Computed values

Within DFT (LDA), rhombohedral Li2TaBiSe6 [R-3, no. 148] (remark: doubtful: it includes the strain energy of another functional's geometry) is found to have an enthalpy of formation of -0.6 eV/atom. tetragonal Ba2CdSe2F2 [P-4m2, no. 115] (+1.2% [100]/[001] shear strain) was studied in HSE06+BSE, where its median ħω of optical transitions equals 6.057 eV. Within DFT-r2SCAN, trigonal ordered NbS0.5Se0.5Te [P3m1, no. 156] (ordered P3m1 structure with 8% unlike-atom pairs) is found to have a D(E) averaged from about 0.4 eV below to about 0.4 eV above EF of 0.674 states/eV per atom. Within DFT-r2SCAN, monoclinic Pt5S [C2/m, no. 12] is found to have a D(E) averaged from about 0.2 eV below to about 0.2 eV above EF of 0.791 states/eV per atom, a G_Hill of 53.93 GPa, a Hill Young's modulus EH of 149.2 GPa, a Voigt-Reuss-Hill Poisson ratio ν_VRH of 0.383, a polycrystalline longitudinal sound velocity of 4.005 km s⁻¹ and a polycrystalline shear wave velocity of 1.742 km s⁻¹.